Calculated properties

r2SCAN predicts that an O atom (bonded to 3 In and 2 Zn; 2.92 Å from the defect) at an O vacancy holding one H (charge +1; as H on metal; the missing O was bonded to 2 In and 2 Zn; nearest metals Zn at 2.0 Å, Zn at 2.0 Å, In at 2.1 Å, Zn at 3.2 Å and Ga at 3.3 Å) in amorphous InGaZnO4 (cooled at 270 K/ps) (remark: not checked against measurements; a learned potential made the glass; includes a lasting rearrangement of the glass; without the cell's charged background, about 0.2 eV higher per unit of positive charge; with the core hole its sign may differ) has an O 1s binding energy shift in the initial-state approximation, relative to the O mean in the pristine film of -0.10 eV and an initial-state contribution to the O 1s binding energy shift, referenced to the same atom with no defect present of 0.17 eV.